First-principles data

The reaction C7H18NO2Si* + H* → C3H9N + C4H10O2Si* at a full inhibitor layer of (3-aminopropyl)triethoxysilane (bound by APTES + H* → SiC7H18NO2* + C2H6O; 1.4 per nm²) on amorphous SiO2 film surface with an areal OH density of 4.1/nm² (1.45 nm² periodic slab model) was studied in rev-vdW-DF2//r2SCAN+rVV10 (remark: r2SCAN+rVV10 missed its lab check on layers' densities and losses; a higher saddle may lie on the way; one patch of a glass that a learned potential made; the saddle covers only part of the step; the slab has a lower form), where its energy barrier equals 2.51 eV. Within ωB97M-V//r2SCAN+rVV10 with a CCSD(T) cluster correction, the etch step (*Si)SiHF2 + HF(g) → *SiH + SiHF3(g) (HF breaking the last Si-Si back bond) on (111) surface of silicon with one H atop every top-layer Si atom (in-plane supercell area: 1.15 nm2) (remark: r2SCAN+rVV10 missed its lab check on barriers) is found to have an Ea from the adsorbed state of 1.73 eV, an energy of the TS referenced to the separated reactants of 1.46 eV and an Ea,rev (from the adsorbed products) of 3.08 eV.